Compound, Symmetry, Case, Functional, Result
Ga₄Al₃N₅AsP, No. 8, -, mTASK, density of states within about 0.4 eV of the Fermi level 0.033 states/eV per atom
ordered Hf₀.₅Zr₀.₅SnSe₂Te₂, No. 12, -, optPBE-vdW, density of states within about 0.4 eV of the Fermi level 0.213 states/eV per atom
HfPt₄Se₉Te, No. 156, -, r2SCAN+rVV10, density of states within about 0.4 eV of the Fermi level 0.213 states/eV per atom
HfScAu₈Zn₂, No. 2, at 4.5 GPa, r2SCAN+SOC, density of states within about 0.4 eV of the Fermi level 0.319 states/eV per atom
ordered Sr₀.₅Ca₀.₅RuSi₀.₂₅Ge₀.₇₅, No. 107, "+2.4% biaxial strain in the (001) plane, other dimensions held", LDA, density of states within about 0.4 eV of the Fermi level 0.419 states/eV per atom
Y₆Zn₃AlGa₂, No. 71, "+3.6% uniaxial strain along [001], other dimensions held", r²SCAN, "density of states within about 0.4 eV of the Fermi level 0.573 states/eV per atom; energy relative to the unstrained cell 11.56 meV/atom; uniaxial stress, positive in tension 4.378 GPa"
ordered Ba₀.₅Sr₀.₅Ru₂P₂, No. 65, -, r²SCAN, density of states within about 0.4 eV of the Fermi level 0.334 states/eV per atom; highest zone-centre vibration of the computed cell 405.2 cm⁻¹; energy of mixing from BaRu2P2 and SrRu2P2 in the I4/mmm structure 10.77 meV/atom
ordered Y₃CdAl₀.₅In₁.₅, No. 107, -, r2SCAN+SOC, density of states within about 0.4 eV of the Fermi level 0.579 states/eV per atom